HgCd3SSe2Te in Cm; r2SCAN; hole mass (harmonic mean over directions): 0.197 m_e; highest zone-centre vibration of the computed cell: 261.9 cm⁻¹; energy of mixing from Cd4SSe2Te and Hg4SSe2Te in the I-42m structure: 2.736 meV/atom
HgCu2SiS4 in Pc; vdW-DF-cx; hole mass (harmonic mean over directions): 0.477 m_e
CuNa2PS4 in I-4; TASK (remark: doubtful); hole mass (harmonic mean over directions): 2.220 m_e
Na2AgTlBr6 in R3; HISS (remark: doubtful); hole mass (harmonic mean over directions): 1.558 m_e
RuTaAs in F-43m; MS-B86bl; hole mass (harmonic mean over directions): 0.620 m_e
MgCaSe2 in P4/mmm; HLE17; hole mass (harmonic mean over directions): 0.449 m_e
FeYB2O6 in R-3; PBEsol (remark: not the ground state); hole mass (harmonic mean over directions): 1.662 m_e; shear modulus (Hill average): 66.81 GPa; Young's modulus (Hill average): 176.3 GPa; elastic constant C11: 313.1 GPa; elastic constant C12: 132.7 GPa; elastic constant C13: 111.2 GPa
RhLiRb2Br6 in P-3m1; r2SCAN (remark: doubtful); hole mass (harmonic mean over directions): 2.580 m_e
Y2H2ClI3 in P3m1; rVV10; hole mass (harmonic mean over directions): 1.228 m_e; shear modulus (Hill average): 16.88 GPa; Young's modulus (Hill average): 42.64 GPa; elastic constant C11: 88.23 GPa; elastic constant C12: 24.23 GPa
Bi2BaO4 in R-3m; rMGGAC; hole mass (harmonic mean over directions): 1.253 m_e
CaLiP in P63/mmc; PBEsol; hole mass (harmonic mean over directions): 0.252 m_e; shear modulus (Hill average): 44.42 GPa; Young's modulus (Hill average): 104.3 GPa; elastic constant C11: 126.6 GPa; elastic constant C12: 27.73 GPa
Cd2HgBeS4 in R3m; r2SCAN+rVV10+SOC; hole mass (harmonic mean over directions): 0.383 m_e
In2YCsBr6 in R3; PBEsol; hole mass (harmonic mean over directions): 0.848 m_e; shear modulus (Hill average): 1.95 GPa; Young's modulus (Hill average): 5.57 GPa; elastic constant C11: 17.67 GPa; elastic constant C12: 15.95 GPa; elastic constant C13: 10.35 GPa
PbZnLiNaSe4 in Pc; r2SCAN; hole mass (harmonic mean over directions): 0.518 m_e
CdCa2I5Br in Cm; HSE06+D3(BJ); hole mass (harmonic mean over directions): 0.656 m_e; shear modulus (Hill average): 9.22 GPa; Young's modulus (Hill average): 23.58 GPa; highest zone-centre vibration of the computed cell: 223.2 cm⁻¹; energy of mixing from Ca2CdI6 and Ca2CdBr6 in the C2/m structure: 2.895 meV/atom; Poisson's ratio (Hill average): 0.278
PbZn4SSe4 in R3m; vdW-DF3-opt1; hole mass (harmonic mean over directions): 0.396 m_e